According to HSE06 hybrid DFT, In2Al5As4Sb3 (R3m) has an electron band mass of 0.09 m0.

At the MGGAC level, Ba2SrIn4O9 (R32) shows an electron band mass of 0.30 m0.

At the r2SCAN meta-GGA level, Sn2Ge3Se2Te2S (Cm) (remark: doubtful: the gap is so narrow that the bands may be inverted) shows an electron band mass of 0.15 m0.

According to r2SCAN meta-GGA, CaPb2WO6 (C2/m) has an electron band mass of 0.83 m0.

According to GGA-PBEsol, InAlB2N4 (Pm) has an electron band mass of 0.37 m0.

At the GGA-PBEsol level, Al7As3Sb4 (R3m) shows an electron band mass of 0.14 m0.

According to vdW-DF-cx, NaLi2P (Fm-3m) has an electron band mass of 0.31 m0.

According to OFR2, In4AlP4Sb (Imm2) has an electron band mass of 0.06 m0.

At the MN12-L level, MgGeO3 (C2/m) shows an electron band mass of 0.36 m0.

At the optB88-vdW level, Rb4HClBr2 (P2/m) shows an electron band mass of 1.36 m0.

According to HSE06 hybrid DFT, Ba3Mg2Cu2As4 (P-3m1) has an electron band mass of 0.68 m0.

According to GGA-PBEsol, chalcopyrite BeGeN2 (remark: doubtful) has an electron band mass of 0.37 m0.

According to TASK, Cu2ScAlSe4 (I-42m) has an electron band mass of 1.15 m0.

At the r2SCAN+D3(BJ)-ATM level, Sr3Ta2O8 (R-3m) shows an electron band mass of 0.44 m0.

According to r2SCAN meta-GGA, CdMg2Zn2STe4 (Cm) has an electron band mass of 0.17 m0.

At the HSE06 hybrid DFT level, TiRhBi (F-43m) shows an electron band mass of 1.98 m0.